r2SCAN on HSE06 geometries predicts that the Ba-W pair (BaHf–WHf) in monoclinic hafnium oxide (charge +1, spin 1/2, about C1 symmetry, nucleus: O with 3 Hf at 2.01 to 2.88 Å, 1 O at 2.03 Å and 1 Ba at 2.45 Å, 2.03 Å from the atom with the most spin) (remark: a lower, rearranged state exists; in a test radical the isotropic part was over 25% off the all-electron value) has an isotropic ¹⁷O hyperfine coupling a of -84.2 MHz and an axial ¹⁷O hyperfine coupling b (A∥ = a + 2b) of -68.8 MHz.
DD-PBE0 on HSE06 geometries gives a Cu substitutional on Hf (CuHf) in hafnium silicate (space group I4$_1$/amd, No. 141) (charge 0, spin 3/2, about Cs symmetry, nucleus: O with 1 Si at 1.63 Å, 1 Cu at 1.98 Å and 1 Hf at 2.27 Å, 1.98 Å from the atom with the most spin) (remark: a lower, rearranged state exists; the ground state is unsure) an isotropic ¹⁷O hyperfine coupling a of -24.6 MHz, an axial ¹⁷O hyperfine coupling b (A∥ = a + 2b) of -6.78 MHz, a quadrupole coupling eQVzz/h of ¹⁷O of 4.86 MHz and a net spin on the atom (in its Voronoi cell) of 0.117 electrons.
PBEsol on HSE06 geometries gives a Ru substitutional on Al (RuAl) in α-alumina (charge +2, spin 3/2, about C3 symmetry, nucleus: O with 1 Ru at 1.89 Å and 3 Al at 1.91 to 2.06 Å, 1.89 Å from the atom with the most spin, mean of 3 alike) an isotropic ¹⁷O hyperfine coupling a of -2.48 MHz, an axial ¹⁷O hyperfine coupling b (A∥ = a + 2b) of 5.68 MHz, a quadrupole coupling eQVzz/h of ¹⁷O of -2.99 MHz and a net spin on the atom (in its Voronoi cell) of 0.208 electrons.
r2SCAN on HSE06 geometries predicts that C on O's site next to Ti on Zr's site in monoclinic ZrO2 (space group P21/c) (charge -1, spin 1/2, on the O site with 4 Zr at a mean 2.21 Å, about C1 symmetry, nucleus: O with 3 Zr at 2.05 to 2.17 Å, 2.98 Å from the atom with the most spin) (remark: this charge is never the stable one; in a test radical the isotropic part was over 25% off the all-electron value) has an isotropic ¹⁷O hyperfine coupling a of -7.96 MHz and an axial ¹⁷O hyperfine coupling b (A∥ = a + 2b) of -3.59 MHz.